First-principles data

| Formula | Symmetry | System | Functional | Remark | Result |
|---|---|---|---|---|---|
| monoclinic RbAgHgTe$_{2}$ | C2/m, no. 12 | (100) face, film thickness 20.6 Å | HSE06 | doubtful: it includes the strain energy of another functional's geometry | surface formation energy 0.12 J/m2 |
| trigonal Ni$_{9}$PbGe$_{2}$ | P-3m1, no. 164 | - | r²SCAN+rVV10 | doubtful: it includes the strain energy of another functional's geometry | ΔE$_{mix}$ vs. Pm-3m Ni$_{3}$Ge and Pm-3m Ni$_{3}$Pb 35.39 meV per atom |
| cerium gallate | R-3c | - | r2SCAN | doubtful: it includes the strain energy of another functional's geometry | E$_{form}$ -2.95 eV atom⁻¹ |
| monoclinic Ba$_{2}$LaTaO$_{6}$ | C2/m, no. 12 | rubidium at the barium position, with 25% rubidium | r2SCAN | - | unit cell dimension a 10.62 Å; cell length b 6.085 Å; lattice parameter c 6.169 Å; average bond length at the dopant site (5 nearest neighbors) 2.940 Å; ΔV/V (per-atom volumes) 0.919 % |
| tetragonal Hf$_{2}$Pd$_{9}$Bi | P4/mmm, no. 123 | neutral antisite bismuth on the palladium sublattice (site 1 of 4), periodic cell with 24 atoms | r2SCAN | doubtful: the cell, or its vacuum, may be too small for this result | average outward breathing displacement of the defect's nearest neighbours 0.080 Å; max. displacement of host atoms 0.203 Å |
| orthorhombic Ti$_{4}$Nb$_{3}$Pd | Pmmm, no. 47 | neutral antisite titanium on the niobium sublattice (8-fold site), vs. pure elements, 32 atoms/cell | HSE06 | doubtful: it includes the strain energy of another functional's geometry | formation energy -0.30 eV |
| LiCaGaF6 | P312 | (11-20) surface, 5.1 Å film | r²SCAN+D3(BJ)-ATM+SOC | - | theoretical direct band gap 6.071 eV |
| orthorhombic CdHgZnS$_{3}$ | Pmm2, no. 25 | neutral antisite cadmium on the zinc sublattice (site 1 of 2), vs. pure elements, 24 atoms/cell | HSE06 | doubtful: it includes the strain energy of another functional's geometry | formation energy 0.45 eV |
| tetragonal MoOBr$_{4}$ | I4, no. 79 | - | sX-LDA | - | theoretical widest gap in the density of states around E$_{F}$ 0.952 eV; theoretical E$_{LUMO}$ − E$_{HOMO}$ 0.952 eV |
| trigonal Cr$_{2}$Mn | P-3m1, no. 164 | (10-10) face, film thickness 10.2 Å | BLYP | - | electron work function 3.93 eV |
| hexagonal Au$_{2}$Sb | P6$_{3}$/mmc, no. 194 | silicon at the antimony position, 1/8 substitution | PBEsol | - | density of electronic states g(E) within roughly 0.4 eV on either side of the Fermi level 0.355 states/eV per atom |
| hexagonal WNi$_{3}$ | P6$_{3}$/mmc, no. 194 | (0001) face, film thickness 8.4 Å | r2SCAN | - | theoretical VBM–CBM gap 0.00 eV |
| monoclinic H$_{2}$MnP$_{2}$O$_{7}$ | C2/c, no. 15 | silicon at the phosphorus position, 1/8 substitution | HSE06 | - | theoretical widest gap in the density of states around E$_{F}$ 2.084 eV; theoretical E$_{LUMO}$ − E$_{HOMO}$ 1.173 eV; total magnetic moment per cell 19 μ_B; maximum site-projected spin moment 4.366 μ_B |
| cubic Cs$_{2}$NaTlF$_{6}$ | Fm-3m, no. 225 | neutral vacant sodium site, vs. pure elements, 40 atoms/cell | PBEsol | - | formation energy 6.31 eV |
| monoclinic Ca$_{2}$HgBr$_{6}$ | C2/m, no. 12 | neutral antisite mercury on the calcium sublattice, vs. pure elements, 27 atoms/cell | LDA | doubtful: it includes the strain energy of another functional's geometry | formation energy 5.04 eV |
| Rb5AgAs2 | R-3m | - | PET-OMat-S (machine-learned potential) | - | cell volume per atom 38.0 Å^3/atom |
| orthorhombic Nb$_{9}$Pd$_{25}$Ge$_{2}$ | Immm, no. 71 | middle pair | HISS | doubtful: it includes the strain energy of another functional's geometry | E(pair) − E(isolated defects) 0.047 eV |
| monoclinic ordered Cd$_{0.2}$Hg$_{0.6}$Zn$_{0.2}$Te | C2, no. 5 | gallium at the mercury position (site 2 of 3), 1/9 substitution | HSE06 | - | theoretical widest gap in the density of states around E$_{F}$ 0.450 eV; theoretical E$_{LUMO}$ − E$_{HOMO}$ 0.000 eV |
| orthorhombic Sc$_{5}$Si$_{2}$Bi | Fmmm, no. 69 | - | r2SCAN | - | unit cell dimension a 10.34 Å; cell length b 10.34 Å; lattice parameter c 12.75 Å |
| tetragonal Sr$_{4}$SnP | P4/mmm, no. 123 | (101) face, film thickness 8.7 Å | PBEsol | - | electron work function 1.98 eV |
| t-zirconium(IV) oxide | - | gold at the zirconium position, 1/16 substitution | PBEsol | - | substitution energy E$_{sub}$ 12.07 eV |
| tetragonal HfFe$_{2}$Al | P4/mmm, no. 123 | - | r2SCAN | doubtful: the run may have ended in a false, metastable or unconverged electronic or spin state | unit cell dimension a 4.197 Å; lattice parameter c 3.048 Å |
| trigonal PtPd$_{3}$Te$_{8}$ | P-3m1, no. 164 | - | PET-OMat-S (machine-learned potential) | - | cell volume per atom 25.6 Å^3/atom |
| In2Ga2SSe3 | Pm | - | r2SCAN | doubtful: it includes the strain energy of another functional's geometry | E$_{form}$ -0.69 eV atom⁻¹ |
| orthorhombic ordered Cd$_{0.75}$Zn$_{0.25}$Se$_{0.5}$Te$_{0.5}$ | Pmm2, no. 25 | neutral antisite cadmium on the tellurium sublattice (next to 4 Cd), vs. pure elements, 32 atoms/cell | r²SCAN+SOC | doubtful: it includes the strain energy of another functional's geometry | formation energy 2.69 eV |
| monoclinic Sc$_{5}$MoN$_{6}$ | C2/m, no. 12 | (010) face, film thickness 14.0 Å | r²SCAN+SOC | doubtful: it includes the strain energy of another functional's geometry | surface formation energy 2.64 J/m2 |
| monoclinic ordered Hf$_{1.5}$Zr$_{0.5}$N | C2/m, no. 12 | neutral vacant zirconium site, vs. pure elements, 36 atoms/cell | HSE06 | doubtful: it includes the strain energy of another functional's geometry | formation energy 4.04 eV |
| monoclinic V$_{2}$MnPd$_{6}$ | C2/m, no. 12 | - | SevenNet-l3i5 (machine-learned potential) | - | compression modulus 134 GPa |
| hexagonal Mg$_{4}$Zn$_{3}$ | P6/mmm, no. 191 | silver at the magnesium position (14-fold site), 1/24 substitution | r2SCAN | - | substitution energy E$_{sub}$ -0.14 eV |
| monoclinic Cd$_{6}$S$_{5}$Te | C2, no. 5 | - | r2SCAN | - | theoretical direct band gap 1.293 eV |
| tetragonal Sr$_{2}$Cu$_{2}$CoO$_{2}$Se$_{2}$ | I4/mmm, no. 139 | (100) face, film thickness 7.8 Å | PBEsol | - | density of electronic states g(E) within roughly 0.2 eV on either side of the Fermi level 0.429 states/eV per atom; near-E$_{F}$ spin polarization -70.86 %; maximum site-projected spin moment 2.098 μ_B |
| α-PbO2 | Pbcn | Li substituting for Pb, 1 in 8 | HSE06 | doubtful: it includes the strain energy of another functional's geometry | substitution energy E$_{sub}$ 3.80 eV |